Compound  System  Method  Remark  Molecular adsorption energy (negative if bound) [eV]
a-HfO₂ (6.7 OH/nm²)  tetrakis(dimethylamido)hafnium adsorbed on a full inhibitor layer of methoxytrimethylsilane (bound by SiMe3(OMe) + H* → SiC3H9* + CH4O; 2.5 per nm²), less one molecule per cell,, 1.19 nm² periodic slab model  optB88-vdW//r2SCAN+rVV10  not checked against measurements; one patch of a glass that a learned potential made  -1.26
a-SiO₂ (4.1 OH/nm²)  (cyclopentadienyl)tris(dimethylamido)hafnium adsorbed on a full inhibitor layer of bis(dimethylamino)dimethylsilane (bound by SiMe2(NMe2)2 + H* → SiC4H12N* + C2H7N; 2.1 per nm²), less one molecule per cell,, 1.45 nm² periodic slab model  HSE06-D3(BJ)//r2SCAN+rVV10  not checked against measurements; one patch of a glass that a learned potential made; the reference layer relaxed to a lower form; the slab has a lower form  -0.95
bare (0001) face of ruthenium  (cyclopentadienyl)tris(dimethylamido)hafnium adsorbed on a full inhibitor layer of hexanethiol (bound by HexSH → C6H13S* + ½ H2; 5.7 per nm²), less one molecule per cell,, 1.57 nm² periodic slab model  r2SCAN+rVV10  not checked against measurements  -0.72
a-Al₂O₃ (7.2 OH/nm²)  bis(ethylbenzene)molybdenum adsorbed on a full inhibitor layer of aniline (bound by aniline + OH* → C6H6N* + H2O; 4.5 per nm²), 1.11 nm² periodic slab model  HSE06-D3(BJ)//r2SCAN+rVV10  not checked against measurements; crowded by its periodic images; one patch of a glass that a learned potential made; the slab has a lower form  -0.82
bare (110) face of tungsten  CF3COOH adsorbed, 1.13 nm² periodic slab model  r2SCAN+rVV10  -  -2.51
non-crystalline Si₃N₄ with 4.3 surface NH₂ and 4.3 surface NH per square nanometer  (2,4-dimethylpentadienyl)(ethylcyclopentadienyl)ruthenium adsorbed on a full inhibitor layer of acetylacetone (enol) (bound by Hacac + NH2* → C5H7O2* + NH3; 3.4 per nm²), 1.16 nm² periodic slab model  r2SCAN+rVV10  not checked against measurements; one patch of a glass that a learned potential made; the slab has a lower form  -0.75
bare Cu(111)  tetrakis(dimethylamido)hafnium adsorbed on a full inhibitor layer of ethanol (bound by EtOH → C2H5O* + ½ H2; 4.7 per nm²), less one molecule per cell,, 1.48 nm² cell  rev-vdW-DF2//r2SCAN+rVV10  not checked against measurements; the inhibitors move aside, over an unknown barrier  -0.58
bare (110) face of molybdenum  bis(ethylbenzene)molybdenum adsorbed on a full inhibitor layer of 3-hexyne (bound by hexyne → C6H9* + ½ H2; 3.3 per nm²), less one molecule per cell,, 1.54 nm² periodic slab model  rev-vdW-DF2//r2SCAN+rVV10  not checked against measurements; a structure isn't fully relaxed  -0.75
bare TiN(100) surface  tricarbonyl(trimethylenemethane)ruthenium adsorbed on a full inhibitor layer of ethanethiol (bound by EtSH → C2H5S* + ½ H2; 5.0 per nm²), 1.78 nm² periodic slab model  rev-vdW-DF2//r2SCAN+rVV10  not checked against measurements; its electronic state is in doubt  -0.36